DFT results

HfFeS₂ (P-31m) was studied in AM05 (remark: not the ground state; doubtful: it includes the strain energy of another functional's geometry), where its alloy formation enthalpy from the P63/mmc parent compounds HfS and FeS equals 104.8 meV per atom. Within rSCAN, Hf₅FeS₆ (P-31m) (remark: not the ground state; doubtful: it includes the strain energy of another functional's geometry) is found to have an alloy formation enthalpy from the P63/mmc parent compounds HfS and FeS of -21.46 meV per atom.